First-principles data

| Formula | System | Method | Remark | Log10 of the net rate per site in s⁻¹, ignoring competing reactions (150 °C) | Log10 of the net rate per site in s⁻¹, ignoring competing reactions (250 °C) | Log10 of the net rate per site in s⁻¹, ignoring competing reactions (350 °C) |
|---|---|---|---|---|---|---|
| methyl-functionalized amorphous SiO2 (model of SiOCH) with 2.8 Si-CH3/nm² and 1.4 OH/nm² | reaction O-H* + Ru(EtCp)(NC4H4) → O-Ru(EtCp)* + pyrrole (Ru(EtCp)(NC4H4) = (ethylcyclopentadienyl)(pyrrolyl)ruthenium) at a full inhibitor layer of bis(dimethylamino)dimethylsilane (bound by SiMe2(NMe2)2 + H* → SiC4H12N* + C2H7N; 0.7 per nm²), 1.45 nm² supercell, gas pressure 10 Pa | transition-state theory on HSE06-D3(BJ)//r2SCAN+rVV10 | not checked against measurements; from a constrained structure, not a true saddle; one patch of a glass that a learned potential made; the slab may have a lower form; the true top may be higher; with estimated vibrations | -12.4 | -9.4 | -7.5 |